DFT results

r2SCAN gives YCu₂O₄ in C2/c a net magnetic moment μ of 0.00 μB/atom.

r2SCAN predicts that YNiZn₄ in P6̄m2 has a net magnetic moment μ of 0.00 μB/atom.

r2SCAN predicts that FeInO3 in Pnma has a net magnetic moment μ of 0.00 μB/atom.

r2SCAN+rVV10 gives PdIn₄Bi₃Sb in P4̄3m a net magnetic moment μ of 0.00 μB/atom.

r2SCAN gives PdSi6 in P-3m1 a net magnetic moment μ of 0.00 μB/atom.

r2SCAN predicts that Sr₂MnOS₃ in P1 has a net magnetic moment μ of 0.00 μB/atom.

r2SCAN predicts that AgZn5C3 in P1 has a net magnetic moment μ of 0.00 μB/atom.

r2SCAN gives Ti₂GaSi in P4/mbm a net magnetic moment μ of 0.00 μB/atom.

r2SCAN gives Ba2In2SnN4 in P4/mmm (remark: the magnetic order is undecided) a net magnetic moment μ of 0.12 μB/atom.

r2SCAN predicts that SrInRhO₄ in Pmc2₁ has a net magnetic moment μ of 0.00 μB/atom.

r2SCAN+rVV10 predicts that Ti₃Cu₃Sb₄ in Fdd2 has a net magnetic moment μ of 0.31 μB/atom.

r2SCAN gives FeInZr₂AsO₅ in P2₁/c a net magnetic moment μ of 0.00 μB/atom.

r2SCAN predicts that CrMn₂Pd in Cmcm has a net magnetic moment μ of 1.08 μB/atom.

r2SCAN gives anatase-type zirconia a net magnetic moment μ of 0.00 μB/atom.

r2SCAN+rVV10 predicts that LaTiSbS₆ in P6₃22 has a net magnetic moment μ of 0.00 μB/atom.

r2SCAN predicts that Co₆Ir₂B in P4₂/m has a net magnetic moment μ of 1.40 μB/atom.